crystal & symmetry & case & functional & result \\
\hline
ordered SnS$_{0.5}$Se$_{0.5}$Te & #156 & - & DFT (LDA) & near-Fermi-level density of states (DOS, window half-width ≈ 0.2 eV) 0.349 states/eV per atom \\
NaO$_3$ & #4 & - & DFT (LDA) & near-Fermi-level density of states (DOS, window half-width ≈ 0.2 eV) 1.134 states/eV per atom \\
B2 FeSi & - & under an applied pressure of 6 GPa & DFT (LDA) & near-Fermi-level density of states (DOS, window half-width ≈ 0.2 eV) 0.359 states/eV per atom; mean Fermi velocity ⟨v$_F$⟩ 2.104 10⁵ m/s \\
HfZrCuZn & #99 & - & optB88-vdW & near-Fermi-level density of states (DOS, window half-width ≈ 0.2 eV) 0.947 states/eV per atom; mean Fermi velocity ⟨v$_F$⟩ 2.400 10⁵ m/s \\
ScCuSn & #186 & - & LAK & near-Fermi-level density of states (DOS, window half-width ≈ 0.2 eV) 0.165 states/eV per atom \\
BaPd$_2$Al & #194 & - & DFT-HSE06 & near-Fermi-level density of states (DOS, window half-width ≈ 0.2 eV) 0.329 states/eV per atom \\
W4Rh & I4/mmm & - & DFT-r2SCAN & near-Fermi-level density of states (DOS, window half-width ≈ 0.2 eV) 1.260 states/eV per atom; direction-averaged Drude plasma frequency 5.031 eV; in-plane Drude plasma frequency 5.231 eV; Drude plasma energy ħω_p along the c axis 4.606 eV; mean ρ$_0$ × λ over crystal directions 7.700 10⁻¹⁶ Ω m²; (ρλ)_ab 6.834 10⁻¹⁶ Ω m² \\
MoSbBi & #139 & (001)-plane biaxial strain: +0.5% & N12 & near-Fermi-level density of states (DOS, window half-width ≈ 0.2 eV) 0.577 states/eV per atom \\
ordered PbGe$_{0.25}$Sn$_{0.75}$ & #215 & - & DFT-HSE06 & near-Fermi-level density of states (DOS, window half-width ≈ 0.2 eV) 0.118 states/eV per atom \\
Ba$_2$Ag$_2$Al & #71 & - & TM & near-Fermi-level density of states (DOS, window half-width ≈ 0.2 eV) 0.688 states/eV per atom \\
HfCo$_3$Al$_2$ & #123 & - & DFT-HSE06 & near-Fermi-level density of states (DOS, window half-width ≈ 0.2 eV) 0.295 states/eV per atom \\
A15 Nb$_3$Ge & - & - & r²SCAN+SOC & near-Fermi-level density of states (DOS, window half-width ≈ 0.2 eV) 1.357 states/eV per atom \\
IrAl$_5$ & #47 & (010)-plane biaxial strain: +2.4% & rev-vdW-DF2 & near-Fermi-level density of states (DOS, window half-width ≈ 0.2 eV) 0.360 states/eV per atom \\
TaTiRu$_6$ & #123 & - & HISS+SOC & near-Fermi-level density of states (DOS, window half-width ≈ 0.2 eV) 0.875 states/eV per atom \\
ordered Si$_{0.5}$Ge$_{0.3}$Sn$_{0.2}$ & #160 & - & DFT (LDA) & near-Fermi-level density of states (DOS, window half-width ≈ 0.2 eV) 0.070 states/eV per atom \\
TiPt$_2$Cu & #139 & - & DFT-HSE06 & near-Fermi-level density of states (DOS, window half-width ≈ 0.2 eV) 0.353 states/eV per atom; mean Fermi velocity ⟨v$_F$⟩ 6.066 10⁵ m/s; Voigt–Reuss–Hill shear modulus 98.07 GPa; Young's modulus (Voigt–Reuss–Hill average) 257.0 GPa; elastic modulus C$_{11}$ 303.9 GPa; elastic modulus C$_{12}$ 188.1 GPa \\
SrAu$_4$Sb & #216 & - & DFT-HSE06 & near-Fermi-level density of states (DOS, window half-width ≈ 0.2 eV) 0.328 states/eV per atom \\
Ag$_4$Cu & #71 & - & DFT-PBEsol & near-Fermi-level density of states (DOS, window half-width ≈ 0.2 eV) 0.254 states/eV per atom \\
BaMg$_2$Au$_2$ & #139 & - & r²SCAN+SOC & near-Fermi-level density of states (DOS, window half-width ≈ 0.2 eV) 0.448 states/eV per atom \\
PtGeTe & Pmn21 & - & optPBE-vdW & near-Fermi-level density of states (DOS, window half-width ≈ 0.2 eV) 0.204 states/eV per atom \\
ordered Ge$_{0.5}$SiSn$_{0.5}$C & #156 & - & DFT-HSE06 & near-Fermi-level density of states (DOS, window half-width ≈ 0.2 eV) 0.095 states/eV per atom \\
La$_2$InCd & #123 & - & TM & near-Fermi-level density of states (DOS, window half-width ≈ 0.2 eV) 1.094 states/eV per atom; mean Fermi velocity ⟨v$_F$⟩ 2.524 10⁵ m/s \\
MoN & #189 & - & HISS & near-Fermi-level density of states (DOS, window half-width ≈ 0.2 eV) 0.581 states/eV per atom \\
TaV$_2$Si$_6$ & #21 & - & DFT (LDA) & near-Fermi-level density of states (DOS, window half-width ≈ 0.2 eV) 0.488 states/eV per atom \\